Computed values

Formula & Symmetry & Case & Functional & Result \\
\hline
orthorhombic TlMgKSiTe$_4$ & I222, orthorhombic & phosphorus incorporated on the tellurium sublattice (P$_\text{Te}$), 1 in 16 & HSE & a-axis lattice constant 7.054 Å; b lattice parameter 8.538 Å; length of lattice vector c 8.669 Å; average distance from the dopant site to its 2 nearest neighbors 2.412 Å; relative variation of the volume per atom -0.422 % \\
orthorhombic BiScO$_3$ & Pnma, orthorhombic & - & HSE & a-axis lattice constant 5.865 Å; b lattice parameter 8.014 Å; length of lattice vector c 5.534 Å; mass density 7.710 g/cm^3; mean NN distance 2.139 Å; shortest interatomic distance d$_{min}$ 2.118 Å \\
rhombohedral Y$_8$Sb$_3$Te$_4$S & R$\bar{3}$m, rhombohedral & tin incorporated on the antimony sublattice (Sn$_\text{Sb}$), 1 in 6 & r²SCAN & a-axis lattice constant 8.621 Å; length of lattice vector c 21.36 Å; average distance from the dopant site to its 6 nearest neighbors 2.992 Å; relative variation of the volume per atom 0.211 % \\
KCuH2 & I-42d & Mg substituting for Cu, 1 in 8 & r²SCAN & a-axis lattice constant 5.331 Å; length of lattice vector c 7.823 Å; average distance from the dopant site to its 4 nearest neighbors 1.893 Å; relative variation of the volume per atom 4.241 % \\
monoclinic BiNa$_2$SbO$_4$ & C2, monoclinic & fluorine incorporated on the oxygen sublattice (F$_\text{O}$) (3-fold site), 1 in 16 & r²SCAN & a-axis lattice constant 7.546 Å; b lattice parameter 7.243 Å; length of lattice vector c 5.844 Å; average distance from the dopant site to its 3 nearest neighbors 2.300 Å; relative variation of the volume per atom -0.372 % \\
Ga4BAs5 & I-4 & Ge substituting for As (next to 4 Ga), 1 in 15 & r²SCAN & a-axis lattice constant 8.681 Å; length of lattice vector c 5.482 Å; average distance from the dopant site to its 4 nearest neighbors 2.395 Å; relative variation of the volume per atom 0.108 % \\
trigonal Co$_7$Rh$_6$Ir & P3m1, trigonal & copper incorporated on the cobalt sublattice (Cu$_\text{Co}$) (site 7 of 7), 14.3% Cu & GGA-PBEsol & a-axis lattice constant 2.622 Å; length of lattice vector c 29.00 Å; average distance from the dopant site to its 12 nearest neighbors 2.594 Å; relative variation of the volume per atom 0.671 % \\
ThTl2F6 & P-62m & - & r²SCAN & a-axis lattice constant 6.866 Å; length of lattice vector c 3.844 Å \\
AgCuGa & P-6m2 & In substituting for Ga, 1 in 12 & r²SCAN & a-axis lattice constant 4.317 Å; length of lattice vector c 2.795 Å; average distance from the dopant site to its 11 nearest neighbors 2.814 Å; relative variation of the volume per atom 1.290 % \\
monoclinic Ga$_2$Cu$_2$SeTe$_3$ & C2, monoclinic & mercury incorporated on the gallium sublattice (Hg$_\text{Ga}$), 1 in 8 & r²SCAN & a-axis lattice constant 13.27 Å; b lattice parameter 5.929 Å; length of lattice vector c 5.924 Å; average distance from the dopant site to its 4 nearest neighbors 2.754 Å; relative variation of the volume per atom 1.046 % \\
rhombohedral Mo$_3$NbTi$_2$N$_6$ & R3, rhombohedral & tungsten incorporated on the titanium sublattice (W$_\text{Ti}$) (site 1 of 2), 1 in 8 & r²SCAN & a-axis lattice constant 4.961 Å; length of lattice vector c 16.90 Å; average distance from the dopant site to its 6 nearest neighbors 2.171 Å; relative variation of the volume per atom 0.200 % \\
trigonal Ga$_3$Se$_2$S & P3m1, trigonal & phosphorus incorporated on the sulfur sublattice (P$_\text{S}$) (site 2 of 2), 1 in 6 & r²SCAN+D3(BJ) & a-axis lattice constant 3.714 Å; length of lattice vector c 23.43 Å; average distance from the dopant site to its 3 nearest neighbors 2.323 Å; relative variation of the volume per atom -0.706 % \\
orthorhombic Sr$_3$RaS$_4$ & Cmmm, orthorhombic & yttrium incorporated on the strontium sublattice (Y$_\text{Sr}$) (site 2 of 2), 16.7% Y & r²SCAN & a-axis lattice constant 8.673 Å; b lattice parameter 12.24 Å; length of lattice vector c 4.315 Å; average distance from the dopant site to its 6 nearest neighbors 2.911 Å; relative variation of the volume per atom -3.894 % \\
TiNi2ZnAl4 & I4/mmm & Mo substituting for Ti, 1 in 4 & r²SCAN & a-axis lattice constant 3.910 Å; length of lattice vector c 14.04 Å; average distance from the dopant site to its 12 nearest neighbors 2.777 Å; relative variation of the volume per atom -0.846 % \\
rhombohedral TaInMn$_2$O$_6$ & R3, rhombohedral & nitrogen incorporated on the oxygen sublattice (N$_\text{O}$) (site 1 of 2), 1 in 24 & r²SCAN & a-axis lattice constant 5.338 Å; length of lattice vector c 14.28 Å; average distance from the dopant site to its 4 nearest neighbors 2.060 Å; relative variation of the volume per atom -0.536 % \\
monoclinic Al$_7$Ag$_2$Y$_3$ & C2/m, monoclinic & zinc incorporated on the aluminum sublattice (Zn$_\text{Al}$) (6-fold site), 1 in 21 & r²SCAN & a-axis lattice constant 9.584 Å; b lattice parameter 5.532 Å; length of lattice vector c 9.302 Å; average distance from the dopant site to its 6 nearest neighbors 2.696 Å; relative variation of the volume per atom -0.242 % \\
Ti8GaC4 & I4/m & Zr substituting for Ti (site 2 of 2), 12.5% Zr & r²SCAN & a-axis lattice constant 10.66 Å; length of lattice vector c 3.136 Å; average distance from the dopant site to its 3 nearest neighbors 2.275 Å; relative variation of the volume per atom 2.955 % \\
orthorhombic CdRb$_2$Ge & Cmcm, orthorhombic & - & r²SCAN & a-axis lattice constant 11.02 Å; b lattice parameter 8.359 Å; length of lattice vector c 6.491 Å \\
tetragonal WGe$_2$ & I4/mmm, tetragonal & titanium incorporated on the tungsten sublattice (Ti$_\text{W}$), 1 in 9 & r²SCAN & a-axis lattice constant 3.325 Å; length of lattice vector c 8.210 Å; average distance from the dopant site to its 10 nearest neighbors 2.721 Å; relative variation of the volume per atom 0.420 % \\
orthorhombic Cr$_3$C$_2$ & Cmcm, orthorhombic & tungsten incorporated on the chromium sublattice (W$_\text{Cr}$) (site 1 of 2), 1 in 18 & r²SCAN & a-axis lattice constant 2.815 Å; b lattice parameter 9.198 Å; length of lattice vector c 6.938 Å; average distance from the dopant site to its 4 nearest neighbors 2.055 Å; relative variation of the volume per atom 1.906 % \\
monoclinic ZnS & Cm, monoclinic & carbon incorporated on the sulfur sublattice (C$_\text{S}$) (site 4 of 5), 1 in 20 & r²SCAN & a-axis lattice constant 6.555 Å; b lattice parameter 3.787 Å; length of lattice vector c 15.62 Å; average distance from the dopant site to its 4 nearest neighbors 2.064 Å; relative variation of the volume per atom -1.998 % \\
orthorhombic AlIn$_4$As$_2$Sb$_3$ & Imm2, orthorhombic & - & r²SCAN & a-axis lattice constant 4.447 Å; b lattice parameter 4.466 Å; length of lattice vector c 31.40 Å; mass density 5.334 g/cm^3; mean NN distance 2.702 Å; shortest interatomic distance d$_{min}$ 2.554 Å \\
Mg6FeO8 & Fm-3m & N substituting for O (5-fold site), 1 in 16 & GGA-PBEsol & a-axis lattice constant 8.374 Å; average distance from the dopant site to its 5 nearest neighbors 2.053 Å; relative variation of the volume per atom 0.735 % \\
PNF2 & Cmc21 & Ge substituting for P, 1 in 8 & r²SCAN+D3(BJ) & a-axis lattice constant 8.450 Å; b lattice parameter 5.218 Å; length of lattice vector c 4.966 Å; average distance from the dopant site to its 4 nearest neighbors 1.755 Å; relative variation of the volume per atom 1.991 % \\